Calculated properties

When tetragonal Ce4LiS5 (space group I4/m, tetragonal) (element: Li) is calculated with PBEsol, harmonic (remark: relaxed again to a volume 9% smaller than its try's), the PBEsol rms displacement of Li along one axis at 298 K is 0.208 angstrom.